Computed values

formula	symmetry	case	functional	calculated smallest valence-to-conduction band gap at the same k-point [eV]
BaBF5	Pmn21	(100) surface, thickness t = 7.4 Å	DFT-PBEsol	6.541